DFT results

| crystal | space group | system | theory | remark | maximum zone-center phonon frequency (no LO-TO splitting) [cm⁻¹] |
|---|---|---|---|---|---|
| ordered Sn0.375Si0.125Ge0.5 | Amm2, #38 | biaxial ε∥ = +1%, (100) plane | rev-vdW-DF2 | without LO-TO splitting | 310 |
| Sr2Se3 | I41md, #109 | pressure: 1 GPa | HSE06 | without LO-TO splitting | 275 |
| L12 TiCo3 | Pm-3m | -3.6% biaxial strain in the (111) plane | MACE-MPA-0 (machine-learned potential) | without LO-TO splitting | 318 |
| K2CsI3 | P-3m1, #164 | - | PET-OMat-S (machine-learned potential) | without LO-TO splitting | 113 |
| Ag2CdSnS4 | Pm | +1.5% uniaxial strain along [100] | PBEsol | without LO-TO splitting | 338 |
| LaO2 | Immm, #71 | - | r²SCAN | without LO-TO splitting | 872 |
| TaLiNa2S4 | P-42m, #111 | uniaxially strained by +2% along [100], zero transverse strain | r²SCAN | without LO-TO splitting | 442 |
| D022 Ni3Nb | - | uniaxially strained by +2% along [001], zero transverse strain | r²SCAN | without LO-TO splitting | 238 |
| ordered Mg0.4Cd0.6Te | I-4m2, #119 | uniaxial strain ∥ [100]: +1.6% | r²SCAN | without LO-TO splitting | 274 |
| ordered Sc2In0.5Al0.5 | P-6m2, #187 | - | PBEsol | without LO-TO splitting | 285 |
| Si2CGe | Fmm2, #42 | uniaxially strained by -2.4% along [001], zero transverse strain | HSE06 | without LO-TO splitting | 733 |
| Sn2Pb3Se4Te | R3m, #160 | sheared by +4.5% between the [0001] and [1-100] axes | PET-MAD-S 1.6 (machine-learned potential) | without LO-TO splitting | 167 |
| Ga2InY3La3Ge3 | C2, #5 | biaxial ε∥ = -3%, (001) plane | PET-OMat-S (machine-learned potential) | without LO-TO splitting | 200 |
| CuPd2Ca2 | Immm, #71 | - | PET-OMAD-S (machine-learned potential) | without LO-TO splitting | 225 |
| NbBa2LiO6 | Fm-3m, #225 | - | MACE-MPA-0 (machine-learned potential) | without LO-TO splitting | 666 |
| AgCuIn2Se4 | I-4 | - | LDA | without LO-TO splitting | 218 |